Computed values

Q: What does PBE+D3(BJ) give for an ultrathin sheet of GaTe?
A: The E_vac − E_CBM is 3.9 eV.